Calculated properties

formula; method; result
Ag3Cu/Ag(111) system under conditions of 400 °C and 10000 Pa; RPBE; "lowest exchange energy with the second layer -0.17 eV; barrier of O + H 0.80 eV"
oxygen-bridged dimer H3C–Si–O–Si(NH)–H at an applied strain of −1%; DFT-PBE; strain and crowding energy 1.24 eV per dimer